[BEEF-vdW] tetragonal Mn3Co5Ni2(110) (space group P4/mmm, tetragonal), 5.2 Å slab (remark: not the ground state): total magnetic moment per atom = 2.1 μB per atom
[HSE12s] tetragonal AuCu3Al2(001) (space group I4_1/amd, tetragonal), 11.5 Å slab (remark: doubtful): electronic density of states near the Fermi level (within about 0.2 eV) = 0.322 states/eV per atom
[HLE17] tetragonal RbKCdO2 (space group I4mm, tetragonal): calculated bandgap energy = 2.3 eV
[HSE] orthorhombic cobalt phosphoselenide(100) (space group Pca2_1, orthorhombic), 11.0 Å slab: calculated smallest valence-to-conduction band gap at the same k-point = 1.089 eV
[GGA-PBEsol] trigonal ScTlGeCl6 (space group P312, trigonal) (remark: doubtful): conduction-band effective mass = 3.21 m₀
[r²SCAN] tetragonal La4Ge2As (space group I-42d, tetragonal), Sb_As defect, 1 of 4 replaced: substitution energy = 0.6 eV
[r²SCAN] MnZnF4 (space group P21/c), (010) surface, 4.8 Å film (remark: not the ground state): maximum local spin moment = 4.591 μB
[MACE-MPA-0 (machine-learned potential)] rhombohedral Hf3Zr2C4N (space group R-3m, rhombohedral), P_N defect, 1 of 4 replaced: substitution energy = 2.4 eV
[r²SCAN] orthorhombic LaUW2B8 (space group Amm2, orthorhombic): electronic density of states near the Fermi level (within about 0.4 eV) = 0.352 states/eV per atom, spin polarization near EF = 33.74 %, maximum local spin moment = 1.762 μB
[HSE] rhombohedral CdBiO3 (space group R3, rhombohedral): E_form = -1.0 eV/atom
[GGA-PBEsol] monoclinic Y6C2NTe3(010) (space group C2/m, monoclinic), 16.9 Å slab: γ_surf = 1.3 J m-2
[r²SCAN] monoclinic Y6AsSb5 (space group C2/m, monoclinic): electronic density of states near the Fermi level (within about 0.4 eV) = 0.111 states/eV per atom
[r²SCAN] cubic Ti6Al2C(111) (space group Fm-3m, cubic), 18.9 Å slab (remark: doubtful): E_vac − EF = 4.2 eV
[r²SCAN] HfVSi2O7 (space group C2), F substituting for O (site 1 of 4), 1 in 21: total spin moment per cell = 8 μB, maximum local spin moment = 2.403 μB
[HSE] Zr3Pd2Zn7 (space group C2/m), W substituting for Zr (15-fold site), 1 in 9: substitution energy = 1.2 eV
[r²SCAN] tetragonal HfSe4 (space group P4/mcc, tetragonal): mean atomic volume = 25 Å^3/atom